Computed values

rhombohedral SnGeS$_2$ (R$\bar{3}$m); WC (remark: doubtful: it includes the strain energy of another functional's geometry); formation energy: -0.36 eV per atom
monoclinic LiP$_3$O$_8$ (C2/m); DFT-HSE06 (remark: doubtful: it includes the strain energy of another functional's geometry); formation energy: -2.19 eV per atom
orthorhombic W$_3$MoSi$_8$ (Cmmm); rev-vdW-DF2 (remark: doubtful: it includes the strain energy of another functional's geometry); formation energy: -0.32 eV per atom
trigonal ZrMo$_3$S$_6$Te$_2$ (P3m1); rMS-RPBEl (remark: doubtful: it includes the strain energy of another functional's geometry); formation energy: -0.69 eV per atom
monoclinic IrHgS$_4$ (P2/m); RPA@r²SCAN (remark: doubtful: it includes the strain energy of another functional's geometry); formation energy: -0.26 eV per atom
tetragonal SnPtS$_4$ (I4$_1$md); PET-MAD-S 1.6 (machine-learned potential); formation energy: -0.20 eV per atom
BaSrTa2O6 (P4/mmm); DFT-HSE06 (remark: doubtful: it includes the strain energy of another functional's geometry); formation energy: -2.96 eV per atom
Ru3Ag2Cu2 (I4mm); SevenNet-0 (machine-learned potential); formation energy: 0.31 eV per atom